First-principles data

transition-state theory on RPBE with r2SCAN+rVV10's prefactor predicts that an individual nitrogen atom on otherwise adsorbate-free NiSi(010) (Pnma indexing, smallest lattice constant b) (remark: the same calculation in r2SCAN+rVV10 missed its lab check on barriers; probably depends on the cell's size; the thin slab distorts; the surface is metastable, as it has a lower form) has a hopping rate per path in the second easiest direction at 25 °C of 1.4e-17 s⁻¹, a hopping rate per path in the second easiest direction at 100 °C of 1.5e-11 s⁻¹, a hopping rate per path in the second easiest direction at 250 °C of 0.00011 s⁻¹ and a hopping rate per path in the second easiest direction at 400 °C of 0.72 s⁻¹.

transition-state theory on r2SCAN+rVV10 gives an isolated Pd adatom on clean anatase TiO2(101) (remark: this method missed its lab check on barriers) a hopping rate per path in the second easiest direction at 25 °C of 440000 s⁻¹, a hopping rate per path in the second easiest direction at 100 °C of 1.3e+07 s⁻¹, a hopping rate per path in the second easiest direction at 250 °C of 6.2e+08 s⁻¹ and a hopping rate per path in the second easiest direction at 400 °C of 5.3e+09 s⁻¹.